Q: What does DFT (LDA) give for hexagonal Os$_4$HgPb in P-6m2?
A: The computed band gap E$_g$ is 0.00 eV.

Task: estimate the EDIP (force field) result for 21R-SiC in R3m (biaxial ε$_∥$ = +1.5%, (11-20) plane).
Answer: strain energy E$_s$ 7.050 meV atom⁻¹ and average in-plane normal stress (+ tensile, − compressive) 7.139 GPa